## Mg2Si(100) slab (No. 129), 10.3 Å thick layer
r2SCAN+rVV10 results
work function: 3.87 eV

## CaO7Ti2Zr (No. 5), neutral oxygen-site vacancy (site 4 of 4), 33-atom supercell
r2SCAN+D3(BJ) results
computed widest gap near the Fermi level: 3.120 eV
computed gap between filled and empty levels: 0.921 eV

## CuLa3S7Si (No. 173), substitutional indium impurity at the silicon site, substitution level 1/4
vdW-DF-cx results
remark: doubtful: it includes the strain energy of another functional's geometry
substitution energy: 1.84 eV

## Sn2Ge9Si (Cm), Pb substituting for Sn (next to 4 Ge), 1 in 4
DFT (r2SCAN) results
lattice constant a: 21.43 Å
lattice constant b: 4.113 Å
lattice constant c: 7.149 Å
mean distance from the doped site to its 4 nearest neighbours: 2.644 Å
change in volume per atom: 0.833 %

## CoIr2Pt (No. 160)
DFT-PBEsol results
density of states within about 0.4 eV of the Fermi level: 1.186 states/eV per atom
spin polarisation near the Fermi level: -16.30 %
largest spin moment on one atom: 1.627 μB

## Ag3K2RbSb2 (No. 166), substitutional zinc impurity at the silver site, substitution level 1/12
DFT (r2SCAN) results
lattice constant a: 6.217 Å
lattice constant c: 22.84 Å
mean distance from the doped site to its 2 nearest neighbours: 2.571 Å
change in volume per atom: -0.564 %

## InN3Sc2(001) slab (No. 59), 9.6 Å thick layer
hybrid DFT (HSE06) results
ionization potential: 4.79 eV

## Ag3La4Pd (No. 25)
DFT (r2SCAN) results
lattice constant a: 4.040 Å
lattice constant b: 4.892 Å
lattice constant c: 11.35 Å

## As9Se2S4 (P-1)
rev-vdW-DF2 results
density: 5.054 g/cm³
mean distance to the nearest neighbour: 2.538 Å
lattice constant a: 6.396 Å
lattice constant b: 6.414 Å
lattice constant c: 9.267 Å
mean distance from Se to its 3 nearest neighbours: 2.720 Å

## pyrite-type GeN2(001) slab, 7.0 Å thick layer
HISS results
computed band gap: 2.72 eV

## Au6GaZn (No. 12), neutral zinc-site vacancy, 32-atom supercell
DFT (r2SCAN) results
remark: doubtful
density of states within about 0.4 eV of the Fermi level: 0.252 states/eV per atom

## AlNi7(100) slab (No. 139), 3.5 Å thick layer
EAM (force field) results
surface energy: 2.10 J/m²